First-principles data

Q: What does r²SCAN+D3(BJ) give for BaS2O6 (R3) (remark: doubtful)?
A: The hole mass (harmonic mean over directions) is 1.893 m_e.

Q: What does LDA give for Ca2MgS3 (Immm)?
A: The hole mass (harmonic mean over directions) is 0.476 m_e.

Task: estimate the r²SCAN result for Mg4N2Se (Cmcm).
Answer: hole mass (harmonic mean over directions) 0.567 m_e

Task: estimate the PBEsol result for TlAg2PO4 (I-42m).
Answer: hole mass (harmonic mean over directions) 1.332 m_e

Task: estimate the HSE06 result for LiRbGeF6 (P312) (remark: doubtful).
Answer: hole mass (harmonic mean over directions) 8.543 m_e

Q: What does LAK give for GaAl3As2BiSb (Cm)?
A: The hole mass (harmonic mean over directions) is 0.150 m_e.

Q: What does PBEsol give for RhKS2 (P-3m1)?
A: The hole mass (harmonic mean over directions) is 1.258 m_e, the shear modulus (Hill average) is 37.61 GPa, the Young's modulus (Hill average) is 96.13 GPa, the elastic constant C11 is 140.7 GPa and the elastic constant C12 is 53.35 GPa.

Q: What does r²SCAN+SOC give for Na4Ba3SrAs4 (P-43m)?
A: The hole mass (harmonic mean over directions) is 1.217 m_e and the energy of mixing from NaSrAs and NaBaAs in the F-43m structure is 4.320 meV/atom.

Q: What does LDA give for In2GaNaBr6 (R-3)?
A: The hole mass (harmonic mean over directions) is 0.726 m_e.

Q: What does PBEsol give for BaLaO2Cl (P4mm) (remark: doubtful: two programs disagree under PBEsol)?
A: The hole mass (harmonic mean over directions) is 4.942 m_e.

Task: estimate the PBEsol result for Ca2LaNbO6 (I4/m) (remark: doubtful).
Answer: hole mass (harmonic mean over directions) 1.530 m_e

Q: What does SOGGA11 give for In2Ca2SrAs4 (C2/m)?
A: The hole mass (harmonic mean over directions) is 0.310 m_e.

Task: estimate the r²SCAN+rVV10 result for ZnPSe2S (P-1) (remark: doubtful).
Answer: hole mass (harmonic mean over directions) 0.657 m_e

Q: What does r²SCAN+D3(BJ)-ATM give for Al3AgCu2S6 (C2)?
A: The hole mass (harmonic mean over directions) is 0.729 m_e.

Q: What does EV93 give for InGa3SbAs3 (Amm2)?
A: The hole mass (harmonic mean over directions) is 0.081 m_e.

Q: What does TASK give for Al2PTaO8 (Cmmm)?
A: The hole mass (harmonic mean over directions) is 1.855 m_e.

Task: estimate the rVV10 result for MoW3SO7 (Pm).
Answer: hole mass (harmonic mean over directions) 0.565 m_e, shear modulus (Hill average) 51.47 GPa, Young's modulus (Hill average) 130.9 GPa, highest zone-centre vibration of the computed cell 683.1 cm⁻¹, energy of mixing from W3MoS8 and W3MoO8 in the Pmm2 structure 29.99 meV/atom and Poisson's ratio (Hill average) 0.271

Task: estimate the LDA result for ZrGeO4 (Cmmm).
Answer: hole mass (harmonic mean over directions) 1.656 m_e, shear modulus (Hill average) 111.8 GPa, Young's modulus (Hill average) 289.3 GPa, Poisson's ratio (Hill average) 0.294 and longitudinal speed of sound in a polycrystal 8.126 km/s

Task: estimate the MS-B86bl result for TlSbF6 (R-3).
Answer: hole mass (harmonic mean over directions) 2.797 m_e

Task: estimate the r²SCAN+D3(BJ) result for Bi2Sr3Se4Te2 (R-3m).
Answer: hole mass (harmonic mean over directions) 0.723 m_e

Task: estimate the r²SCAN result for SrBa4Te5 (I4/mmm).
Answer: hole mass (harmonic mean over directions) 0.425 m_e

Task: estimate the r²SCAN result for YCs2BiSeS3 (Pm).
Answer: hole mass (harmonic mean over directions) 0.513 m_e

Task: estimate the r²SCAN result for IrTaSi (F-43m).
Answer: hole mass (harmonic mean over directions) 0.676 m_e

Q: What does PBEsol give for Ag2InF5 (Immm) (remark: doubtful)?
A: The hole mass (harmonic mean over directions) is 4.099 m_e.